{"compound": "In4GaP4Sb", "space_group": "Imm2", "system": "at 6 GPa", "method": "GW (G0W0@r2SCAN)", "calculated Eg^dir [eV]": 1.244}
{"compound": "W2CSe2", "space_group": "R-3m", "method": "r2SCAN+D3(BJ)+SOC", "mean atomic volume [Å³/atom]": 16.9}
{"compound": "MoTiCN", "space_group": "R3m", "system": "at 7.5 GPa", "method": "LDA", "electronic density of states near the Fermi level (within about 0.2 eV) [states/eV per atom]": 0.383, "average band velocity magnitude at EF [10⁵ m/s]": 5.467}
{"compound": "BaZrN2", "space_group": "P4/nmm", "method": "BLYP", "mean atomic volume [Å³/atom]": 19.2}